According to HSE, palladium replacing aluminum (Pd_Al) in MoSi2-type AlAu2 (space group I4/mmm, #139) (1 out of 9) (remark: doubtful: it includes the strain energy of another functional's geometry) has an energy of substitution of 0.45 eV.

According to r2SCAN+SOC, molybdenum replacing vanadium (Mo_V) in cubic Rh3V (space group Pm-3m, #221) (1 out of 8) has an energy of substitution of 0.75 eV.

At the MS-PBEl level, tantalum replacing titanium (Ta_Ti) (3-fold site) in monoclinic AlCoTi2 (space group Cm, #8) (1 out of 18) (remark: doubtful: it includes the strain energy of another functional's geometry) shows an energy of substitution of 0.22 eV.

According to PET-OMat-S (machine-learned potential), nickel replacing silver (Ni_Ag) (next to 6 Al and 3 Y) in trigonal AlAgY (space group P31m, #157) (1 out of 9) has an energy of substitution of -0.57 eV.

According to HSE, cadmium replacing aluminum (Cd_Al) in hexagonal Al3Pd2Y (space group P6/mmm, #191) (1 out of 18) has an energy of substitution of 1.08 eV.

At the r2SCAN+rVV10 level, cobalt replacing copper (Co_Cu) in orthorhombic Cu2La2O5 (space group Pbam, #55) (1 out of 8) (remark: doubtful: the cells may be in different spin or electronic states, so their differences needn't come from the stated change) shows an energy of substitution of -1.40 eV.

At the SevenNet-l3i5 (machine-learned potential) level, antimony replacing silicon (Sb_Si) in tetragonal CdSiN2 (space group I-42d, #122) (1 out of 8) shows an energy of substitution of 4.73 eV.

At the HSE level, silver replacing magnesium (Ag_Mg) in tetragonal Al3Pt4MgCa2 (space group P-4m2, #115) (1 out of 4) shows an energy of substitution of 1.04 eV.

At the rVV10 level, fluorine replacing chlorine (F_Cl) (site 4 of 4) in triclinic W2NCl8 (space group P-1, #2) (1 out of 24) shows an energy of substitution of -1.83 eV.

According to HSE, manganese replacing iron (Mn_Fe) in eldfellite (FeNaS2O8) (1 out of 4) (remark: not the ground state) has an energy of substitution of -0.10 eV.

At the MACE-MPA-0 (machine-learned potential) level, carbon replacing nitrogen (C_N) in hexagonal IrSr3N3 (space group P6_3/m, #176) (1 out of 12) shows an energy of substitution of 1.49 eV.

According to GGA-PBEsol, silicon replacing aluminum (Si_Al) in hexagonal lanthanum aluminum germanide (space group P6_3/mmc, #194) (1 out of 12) has an energy of substitution of 0.18 eV.

According to GGA-PBEsol, yttrium replacing vanadium (Y_V) in B2 RuV (space group Pm-3m, #221) (1 out of 16) has an energy of substitution of 0.80 eV.

At the mBEEF level, Rh substituting for Ir in B2 IrAl (space group Pm-3m) (1 in 16) shows an energy of substitution of -0.44 eV.

At the r²SCAN level, B substituting for C (site 1 of 2) in GeSiC (space group Cm) (1 in 12) shows an energy of substitution of -1.28 eV.

At the GGA-PBEsol level, indium replacing gallium (In_Ga) (site 1 of 2) in trigonal AlGa2N3 (space group P31m, #157) (1 out of 12) shows an energy of substitution of 1.63 eV.

At the GGA-PBEsol level, aluminum replacing indium (Al_In) in 3R-copper indium oxide (1 out of 7) shows an energy of substitution of -3.35 eV.

According to r²SCAN, tellurium replacing selenium (Te_Se) in tetragonal lithium indium diselenide (space group I4_1/amd, #141) (1 out of 16) has an energy of substitution of 0.81 eV.

At the optB86b-vdW level, antimony replacing tellurium (Sb_Te) in tetragonal MnPd2Te4 (space group I4_1/amd, #141) (1 out of 16) (remark: doubtful: it includes the strain energy of another functional's geometry) shows an energy of substitution of 0.22 eV.

According to vdW-DF2, ruthenium replacing gallium (Ru_Ga) in chalcopyrite silver gallium selenide (1 out of 10) (remark: doubtful: it includes the strain energy of another functional's geometry) has an energy of substitution of 2.37 eV.

According to HSE, indium replacing zinc (In_Zn) in anti-bixbyite zinc nitride (1 out of 24) (remark: doubtful) has an energy of substitution of 1.70 eV.

At the LDA level, Cl substituting for S (site 3 of 3) in TaMo3S6Se2 (space group P-6m2) (1 in 18) (remark: doubtful: it includes the strain energy of another functional's geometry) shows an energy of substitution of 0.86 eV.

According to r²SCAN, strontium replacing lead (Sr_Pb) in beta-lead dioxide (space group P4_2/mnm, #136) (1 out of 8) (remark: doubtful) has an energy of substitution of -0.17 eV.

At the r²SCAN level, arsenic replacing selenium (As_Se) in cubic Ni3MnSe4 (space group P-43m, #215) (1 out of 16) shows an energy of substitution of 0.63 eV.

At the N12 level, Co substituting for Pd (site 1 of 5) in MgHf3Pd12 (space group P4/mmm) (1 in 24) (remark: doubtful: it includes the strain energy of another functional's geometry) shows an energy of substitution of 1.38 eV.

At the TM level, hafnium replacing calcium (Hf_Ca) (site 2 of 2) in orthorhombic Pd3CaSi2 (space group Imm2, #44) (1 out of 6) (remark: doubtful: it includes the strain energy of another functional's geometry) shows an energy of substitution of 1.39 eV.

At the r²SCAN level, palladium replacing gold (Pd_Au) in orthorhombic AuRh2Y5 (space group Fmmm, #69) (1 out of 4) shows an energy of substitution of 0.28 eV.

At the GGA-PBEsol level, magnesium replacing palladium (Mg_Pd) in tetragonal PdTa (space group P4/nmm, #129) (1 out of 16) shows an energy of substitution of 1.51 eV.

According to PET-MAD-S 1.6 (machine-learned potential), La substituting for Lu in LuPo (space group Fm-3m) (1 in 16) has an energy of substitution of -1.59 eV.

At the GGA-PBEsol level, bismuth replacing tin (Bi_Sn) (next to 2 Si and 2 Sn) in monoclinic Sn4Ge3Si5 (space group Pm, #6) (1 out of 8) (remark: doubtful) shows an energy of substitution of 0.71 eV.

At the r2SCAN+SOC level, arsenic replacing tellurium (As_Te) in rhombohedral Ge7S2Se4Te (space group R3m, #160) (1 out of 4) (remark: doubtful: it includes the strain energy of another functional's geometry) shows an energy of substitution of 0.19 eV.

At the r²SCAN level, tellurium replacing selenium (Te_Se) (next to 4 Sr and 2 Y) in tetragonal YSr4Se5 (space group I4/m, #87) (1 out of 15) shows an energy of substitution of 0.88 eV.